First-principles data

With DFT-HSE06, we obtain for an interstitial rhodium atom in alpha-Al2O3 in No. 167 (spin-1/2 center with charge 0 and roughly C1 symmetry) a net unpaired spin on all aluminum atoms combined of -0.02 electrons, a net unpaired spin on all oxygen atoms combined of 0.21 electrons and a net unpaired spin on all rhodium atoms combined of 0.81 electrons.

Calculations on Zn2SnO4 (P4122):In_Zn 6.25%, 1.5×10²¹ cm⁻³ (neutral dopant in a periodic supercell, site coordinated by 6 O, undoped r2SCAN lattice parameters, site symmetry 2, without SOC) with LAK on r2SCAN geometries (remark: not checked against measurements; another form is close in energy, and other methods may prefer it) yield a doped-to-undoped band velocity ratio at the Fermi surface, corrected for supercell band folding of 1, an unfolded-band spectral weight at kF of 99 %, a contribution of indium orbitals to the band on the Fermi surface (FS) of 3.4 % and a projected weight of the undoped band on the atom to be replaced, at the Fermi surface of 1.1 %.